DFT results

ZrTi<sub>2</sub>Te (Cmcm) by r²SCAN → nearest neighbours (Ti–Te) 2.75 Å, nearest neighbours (Zr–Te) 2.91 Å
Sr<sub>3</sub>Au<sub>2</sub>Ge<sub>4</sub> (C2/m) by r²SCAN → nearest neighbours (Ge–Ge) 2.46 Å, nearest neighbours (Au–Ge) 2.51 Å, nearest neighbours (Sr–Au) 3.39 Å, nearest neighbours (Sr–Ge) 3.39 Å
RuZn<sub>2</sub>Al (Immm) by r²SCAN → nearest neighbours (Ru–Al) 2.54 Å, nearest neighbours (Zn–Zn) 2.54 Å
ZrRhZnIn (F-43m) by r²SCAN → nearest neighbours (Rh–In) 2.82 Å, nearest neighbours (Zr–Rh) 2.82 Å, nearest neighbours (Zr–Zn) 2.82 Å
Rb2Cu3FeF12 (C2/m) by r²SCAN+U → nearest neighbours (Cu–F) 1.89 Å, nearest neighbours (Fe–F) 1.90 Å, nearest neighbours (Rb–F) 2.89 Å
Rb<sub>2</sub>Bi(IO<sub>3</sub>)<sub>5</sub> (Aem2) by r²SCAN → nearest neighbours (I–O) 1.80 Å, nearest neighbours (Bi–O) 2.38 Å, nearest neighbours (Rb–O) 2.83 Å
Ba2Zn3In4Ga (P-4m2) by r²SCAN → nearest neighbours (Zn–In) 2.73 Å, nearest neighbours (In–Ga) 2.78 Å, nearest neighbours (Ba–In) 3.59 Å
Ta<sub>4</sub>Co<sub>2</sub>C (Fd-3m) by r²SCAN → nearest neighbours (Ta–C) 2.17 Å, nearest neighbours (Ta–Co) 2.51 Å
ordered Ca<sub>2</sub>Mg<sub>0.5</sub>Zn<sub>2.5</sub> (P4/mmm) by r²SCAN → nearest neighbours (Zn–Zn) 2.83 Å, nearest neighbours (Mg–Zn) 2.90 Å, nearest neighbours (Ca–Zn) 3.14 Å
AgPbAsTe<sub>3</sub> (P2<sub>1</sub>/m) by r²SCAN+rVV10 → nearest neighbours (As–Te) 2.66 Å, nearest neighbours (Ag–Te) 2.80 Å, nearest neighbours (Pb–Te) 3.15 Å
Ca<sub>8</sub>Ir<sub>2</sub>In (C2) by r²SCAN → nearest neighbours (Ca–Ir) 2.88 Å, nearest neighbours (Ca–In) 3.16 Å
Ni<sub>12</sub>Sn<sub>3</sub>Bi (P4/mmm) by r²SCAN → nearest neighbours (Ni–Ni) 2.59 Å, nearest neighbours (Ni–Sn) 2.60 Å, nearest neighbours (Ni–Bi) 2.63 Å